{"compound": "Pd2B", "space_group": "Pnnm", "system": "r2SCAN structure, axes c < a < b", "method": "DFT-PBEsol", "resistivity–mean free path product for transport along a, constant-λ approximation [×10⁻¹⁶ Ω m²]": 12.9, "ρλ along the b axis at constant λ [×10⁻¹⁶ Ω m²]": 7.62, "ρ₀λ product along c (constant mean free path approximation) [×10⁻¹⁶ Ω m²]": 22.6, "ρ0λ from the directionally averaged conductivity in the constant-mean-free-path approximation [×10⁻¹⁶ Ω m²]": 11.9}
{"compound": "BH3 adsorbed on hydroxylated α-Al2O3(0001), with 15.3 bridging OH per nm²", "system": "coverage 0.73 per nm², intact", "method": "r2SCAN+rVV10", "Bader net charge on the adsorbed molecule or its fragments [e]": -0.02, "ΔE_vac on adsorption [eV]": 0.63}